{"compound": "GdYV2O8", "space_group": "I-4m2, tetragonal", "method": "PBE", "calculated band gap [eV]": 2.9}
{"compound": "In2AlSb3", "space_group": "I-4m2, tetragonal", "method": "LDA", "remark": "doubtful: the gap is so narrow that the bands may be crossed or inverted", "calculated band gap [eV]": 0.0}
{"compound": "Mg2TiGeO6", "space_group": "R3, rhombohedral", "system": "at the lattice parameters of Mg2SnGeO6", "method": "PBE", "calculated band gap [eV]": 3.0}
{"compound": "S", "space_group": "P3121, trigonal", "system": "+2.4% biaxial (11-20) strain at constant perpendicular cell length", "method": "PBE+D4", "calculated band gap [eV]": 1.4, "experiment": "unstrained S (Fddd): band gap 2.65 eV (298 K)"}
{"compound": "monoclinic Ga2Se3", "system": "-1.5% (100) biaxial strain", "method": "HSE06@PBE", "calculated band gap [eV]": 1.8, "experiment": "unstrained Ga2Se3 (β, Cc): band gap 1.98 eV (300 K, indirect, optical absorption)"}
{"compound": "Hg2SnF6", "space_group": "P-31m, trigonal", "method": "PBE", "remark": "doubtful", "calculated band gap [eV]": 0.5}
{"compound": "MgPbO2", "space_group": "P4mm, tetragonal", "method": "PBE0@PBE", "calculated band gap [eV]": 3.6}
{"compound": "PbSi3C4", "space_group": "P3m1", "system": "+1.5% uniaxial strain along [11-20]", "method": "AM05", "remark": "doubtful: the gap is so narrow that the bands may be crossed or inverted", "calculated band gap [eV]": 0.1}
{"compound": "CdZn6Se3Te4", "space_group": "R3m, rhombohedral", "method": "r2SCAN", "calculated band gap [eV]": 0.6}
{"compound": "W3MoSi8", "space_group": "P2/m, monoclinic", "system": "-3.6% (010) biaxial strain", "method": "PBEsol", "calculated band gap [eV]": 0.0}
{"compound": "TaSnS4", "system": "sheet, -1.2% biaxial strain in its plane", "method": "LDA", "calculated band gap [eV]": 0.0}
{"compound": "Mo6PtAl", "space_group": "P-4m2, tetragonal", "system": "[100] axis strained uniaxially by +3%", "method": "LAK", "calculated band gap [eV]": 0.0}